Calculated properties

With r²SCAN, we obtain for tetragonal Ga2Co in P4/mmm, No. 123 a crystal density of 7.51 g/cm3, a ΔE vs. competing phases of -11 meV/atom, a crystal binding energy relative to isolated atoms of 3.67 eV/atom and an electronic DOS g(EF) of 0.52 per eV per atom.
With r2SCAN+U+rVV10, we obtain for monoclinic WAlO2Cl4 in C2/m, No. 12 a crystal density of 4.27 g/cm3 and a ΔE vs. competing phases of 37 meV/atom.
With r²SCAN, we obtain for vacancy-ordered double perovskite cesium chlorostannate in Fm-3m, No. 225 a crystal density of 3.46 g/cm3, a ΔE vs. competing phases of -85 meV/atom and a crystal binding energy relative to isolated atoms of 3.18 eV/atom.
In experiments on FePO4 (phase not stated), the density is 3.04 g/cm³. Calculations on orthorhombic ferric orthophosphate in C2221, No. 20 with r²SCAN yield a crystal density of 2.69 g/cm3, a ΔE vs. competing phases of 21 meV/atom and a crystal binding energy relative to isolated atoms of 5.33 eV/atom.